DFT results

At the GGA-PBEsol level, a single Ir adatom at a square-microfacet (A-type) step on the Pd(111) surface (remark: the same calculation in r2SCAN+rVV10 missed its lab check on metal adatoms; the adatom is metastable, as it's lower once it enters or rearranges the surface; functionals disagree on its spin) shows an adsorption energy at the step foot, relative to the free atom (negative = bound) of -6.494 eV.
At the RPBE level, a single Nb adatom at a close-packed step of fcc Co(100) (remark: the same calculation in r2SCAN+rVV10 missed its lab check on metal adatoms; the adatom is metastable, as it's lower once it enters or rearranges the surface) shows an adsorption energy at the step foot, relative to the free atom (negative = bound) of -5.845 eV.
According to r2SCAN+rVV10, one adsorbed bismuth atom at a step with a triangular microfacet (B type) on the (111) surface of platinum (remark: this method missed its lab check on metal adatoms; the slab's magnetism may be an artefact) has an adsorption energy at the step foot, relative to the free atom (negative = bound) of -5.015 eV.
According to r2SCAN+rVV10, a single Co adatom at a square-microfacet (A-type) step on the Os(0001) surface (remark: this method missed its lab check on metal adatoms) has an adsorption energy at the step foot, relative to the free atom (negative = bound) of -5.356 eV.
At the GGA-PBEsol level, an isolated titanium adatom at a B step on Ti(0001) (remark: the same calculation in r2SCAN+rVV10 missed its lab check on metal adatoms; functionals disagree on its spin) shows an adsorption energy at the step foot, relative to the free atom (negative = bound) of -5.799 eV.
At the GGA-PBEsol level, one adsorbed silver atom at a step with a triangular microfacet (B type) on the (0001) surface of ruthenium (remark: the same calculation in r2SCAN+rVV10 missed its lab check on metal adatoms) shows an adsorption energy at the step foot, relative to the free atom (negative = bound) of -3.361 eV.
At the r2SCAN+rVV10 level, a single W adatom at a square-microfacet (A-type) step on the Cu(111) surface (remark: this method missed its lab check on metal adatoms; the adatom is metastable, as it's lower once it enters or rearranges the surface) shows an adsorption energy at the step foot, relative to the free atom (negative = bound) of -4.338 eV.
According to RPBE, a single Cu adatom at a B step (with a triangular microfacet) of Ag(111) (remark: the same calculation in r2SCAN+rVV10 missed its lab check on metal adatoms) has an adsorption energy at the step foot, relative to the free atom (negative = bound) of -2.396 eV.